crystal & space group & case & method & remark & core-level Y 3d binding-energy shift (relative to the same site in the perfect crystal) [eV] & core-level Y 3d binding-energy shift (relative to the mean over Y's sites in the perfect crystal) [eV] \\
\hline
cubic Y$_2$O$_3$ & Ia-3 & substitutional nitrogen impurity at the oxygen site, charge -1, atom: Y with 1 N at 2.23 Å and 5 O at 2.26 to 2.38 Å, 2.2 Å from the defect & HSE06 ΔSCF on r2SCAN geometries & such values missed their lab check, which had only other elements & -0.94 & -0.97 \\